Compound; Symmetry; Case; Theory; DOS near EF (about ±0.4 eV) [states/eV per atom]
Ni2Cu7; P-31m, no. 162; neutral missing Cu atom (V_{Cu}) (next to 10 Cu and 2 Ni), calculated in a cell of 27 atoms; BEEF-vdW; 0.583
Sc4P3Te; P63/mmc, no. 194; neutral native Te interstitial (Te_{i}), calculated in a cell of 48 atoms; MVS; 0.280
SrY4Se5; R-3m; -; rev-vdW-DF2; 0.402
alpha-Sn; -; substitutional Be impurity (Be_{Sn}), 1 of 32 replaced; SG4; 0.285